{"compound": "decomposition of surface-bound RuF5 to surface-bound RuF4 and F on Ru(0001) with 4.9 coadsorbed C2H5 per nm²", "system": "1.02 nm² cell", "method": "rev-vdW-DF2", "remark": "the layer has a lower arrangement that the search missed; the search may have missed a lower arrangement of the layer; further bonds break past the saddle", "d(Ru–F) at the transition state for the bond being cleaved [Å]": 2.65, "abs(ν_imag) at the TS, rigid slab [1/cm]": 120, "net Bader charge on the adsorbate in the activated complex [e]": -1.84, "ZPE correction to the forward barrier [eV]": -0.03}